First-principles data

## gaseous Si3Cl8, name: octachlorotrisilane
ωB97M-V//ωB97X-D3(BJ) results
vertical IP: 9.93 eV
adiabatic ionization energy (AIE): 9.37 eV
EA_adiab: 1.58 eV

## CH2CO/Co(0001)
optB88-vdW//rev-vdW-DF2 results
remark: the same calculation in rev-vdW-DF2 missed its lab check
adsorption energy (negative values indicate binding): -1.35 eV
formation energy relative to CH4(g), H2O(g) and H2(g): 2.43 eV

## aluminum interstitial in amorphous W64B20N16, relaxed from the largest voids, mean over sites
r2SCAN results
remark: not checked against measurements; a learned potential made the glass
formation energy with μ_Al = E(bulk Al): 0.38 eV

## W(110)/a-SiO2/W(110) (+1.8 O/nm²), W atom (bonded to 14 W at 2.72 to 3.17 Å; 4.4 Å into the electrode from the electrode's outer plane) in a stack
PBEsol ΔSCF on r²SCAN geometries results
remark: atoms' shifts narrowly missed their lab check; one small model of the interface; the stack has a lower, rebuilt form
EB(W 4f7/2) relative to EF, calibrated to one measured peak: 31.15 eV
W 4f BE shift vs. the electrode-interior average: 0.00 eV
initial-state contribution to the W 4f core-level shift relative to the mean line inside the electrode: 0.00 eV
core-hole screening contribution to the W 4f binding energy shift from the average line position inside the electrode: 0.00 eV

## bare Cu(111), ordered monolayer of the phosphonic acid C18H39O3P (R-PO(OH)2 → RPO3H* + ½ H2, R = octadecyl)
r²SCAN+rVV10 on rev-vdW-DF2 geometries results
remark: not checked against measurements; a small difference, which magnifies errors
reaction energy per additional molecule as coverage goes from 3.64 to 4.55 nm⁻² (negative if favourable): -2.8 eV
reaction energy per additional molecule as coverage goes from 4.55 to 5.21 nm⁻² (negative if favourable): -3.7 eV

## Al1 Ir1 (space group Pm-3m), F randomly substituted for Ir, 2.8 per 100 lattice sites, or 6% of the Ir sites
PBEsol results
remark: many defects may have changed form on relaxing
r.m.s. atomic displacement √⟨u²⟩ relative to the lattice sites: 0.14 Å
largest principal strain against the perfect crystal at equal volume (in any cell, uncertain by up to 2 points): 0.4 %

## InGaZnO4 quenched into the amorphous state at 270 K ps⁻¹, O atom (bonded to 2 In and 1 Ga at 1.82 to 2.18 Å) (the lower in coupling of 2 such), defect-free, quenched sample 3
HSE06 on r²SCAN geometries results
remark: such values missed their lab check; a learned potential made the glass
¹⁷O quadrupolar coupling constant C_Q: 4.80 MHz

## Cl_O defect in a-In-Zn-O (In/Zn = 1/2), at an O site originally bonded to Zn at 1.96 Å, Zn at 2.03 Å, In at 2.06 Å, In at 2.46 Å, Fermi level at the conduction band minimum, against ½Cl2 and ½O2
r2SCAN results
remark: a learned potential made the glass; not checked against measurements; one site in one model; the ion has left its site, so it's more like an interstitial near a neutral vacancy; in a larger cell the conduction band may take its electrons
formation energy of the defect in the -1 charge state: 2.12 eV

## InMe3 adsorbed on amorphous Si3N4 with 4.3 NH2 and 4.3 NH per nm², coverage 0.86 per nm², reacted: split into InC2H6 (on N) and CH3 (on Si), 1 In-C bond opened
ωB97M-V//r²SCAN+rVV10 results
remark: not checked against measurements; one small patch, and a learned potential made the glass; the surface is metastable, as it has a lower form; other products may be lower
reaction energy for chemisorption from the gas, with reaction at the surface (negative = exothermic): -2.45 eV

## gas-phase silyl group transfer between Ti(CH3)Cl3 and Si2H6 producing Ti(SiH3)Cl3 and SiH3CH3
transition-state theory with Eckart tunneling on PBE0-D3(BJ)//ωB97X-D3(BJ) results
remark: not checked against measurements; a lower saddle may exist
log₁₀ of the second-order rate constant (cm³ molecule⁻¹ s⁻¹) in the infinite-pressure limit at 100 °C: -33.9
log₁₀ of the second-order rate constant (cm³ molecule⁻¹ s⁻¹) in the infinite-pressure limit at 200 °C: -30.0
log₁₀ of the second-order rate constant (cm³ molecule⁻¹ s⁻¹) in the infinite-pressure limit at 300 °C: -27.4
log₁₀ of the second-order rate constant (cm³ molecule⁻¹ s⁻¹) in the infinite-pressure limit at 400 °C: -25.6

## clean Si0.5Ge0.5(001)-2×1, band of the antisymmetric Si-Cl stretch of Cl bonded to Si (one mode per cell) at the reacting site after the step SiH2Cl2(g) → SiHCl2* + H* (at the two atoms of one dimer (bare Si and bare Si)), 2.5 nm² cell
rev-vdW-DF2 results
remark: the product may have lower forms
vibrational frequency in the harmonic approximation: 533 cm-1

## monoclinic hafnium dioxide (space group P2_1/c), point defect Os_{Hf}, net spin 1 μB at charge -1 and 0 μB at charge -2
HSE06 results
remark: such energies were too low in their lab check
vertical emission energy for radiative capture of an electron by the defect in charge state -1: 0.11 eV
vertical optical ionization energy, electron to the conduction band, initial charge state -2: 2.26 eV

## polar o-Hf0.5Zr0.5O2 with 6.25% of the cations replaced by La and 1.56% of the O sites left vacant as compensation, clamped to the polar phase's (111) plane at +2% biaxial strain, in its own lowest orientation, one quasi-random Hf15Zr15La2O63 cell
r²SCAN+rVV10 results
unit-cell volume per cation site: 34.92 Å3
half the trace of the in-plane stress tensor (tensile positive): 6.1 GPa

## clean Ru(0001) surface, Cl atom (in Cl3Mo; bonded to Mo, and to Ru of the surface; Cl-Mo 2.48 Å, Cl-surface Ru 2.52 Å) of the adsorbed product of the step MoCl4* → MoCl3* + Cl* (earlier: MoCl5 dissociates at its bond to Cl), coverage 0.99 per nm²
r²SCAN ΔSCF on r²SCAN+rVV10 geometries results
remark: not checked against measurements; the product may have lower forms
Cl 2p3/2 binding energy shift relative to Cl bonded to H in gas-phase HCl (work function of the adsorbate-free surface added): -3.98 eV
initial-state contribution to the Cl 2p3/2 core-level shift relative to Cl bonded to H in gas-phase HCl, with the work function of the adsorbate-free surface added: 0.35 eV
final-state term of ΔBE(Cl 2p3/2) vs. Cl bonded to H in gas-phase HCl, after adding the work function Φ of the adsorbate-free surface: -4.33 eV

## metallic rhodium (space group Fm-3m), in biaxial tension in (110), equal strains in the plane, free along its normal
PBEsol results
remark: past the first instability in r2SCAN
average in-plane true stress at 10% biaxial strain: 36.8 GPa
average in-plane true stress at 12% biaxial strain: 39.1 GPa
average in-plane true stress at 14% biaxial strain: 40.1 GPa
average in-plane true stress at 16% biaxial strain: 39.9 GPa
average in-plane true stress at 18% biaxial strain: 38.8 GPa

## ZnCl* dissociation to Zn* and Cl* on the Ir(111) surface
rev-vdW-DF2 results
remark: this method missed its lab check
activation energy from the adsorbed reactant: 0.47 eV